At the r²SCAN+rVV10 level, C3H11AlOSi (C2/c) shows a ΔH_f of -0.47 eV per atom.
According to r2SCAN, BaAg2Si2 (I4/mmm, tetragonal) has a ΔH_f of -0.27 eV per atom.
At the r2SCAN level, TiNb3Se6 (P6322, hexagonal) shows a ΔH_f of -1.16 eV per atom.
At the r2SCAN level, Sc4As3Te (P63/mmc, hexagonal) shows a ΔH_f of -1.58 eV per atom.
According to r²SCAN+rVV10, RbScPo2 (R-3m, rhombohedral) has a ΔH_f of -1.20 eV per atom.
At the r²SCAN+rVV10 level, AgCuTiTe3 (C2/m, monoclinic) shows a ΔH_f of -0.43 eV per atom.
At the r²SCAN+rVV10 level, La2ZnSe4 (Fd-3m, cubic) shows a ΔH_f of -1.73 eV per atom.
According to r²SCAN+U, CeZrMoO6 (P42nm, tetragonal) has a ΔH_f of -3.09 eV per atom.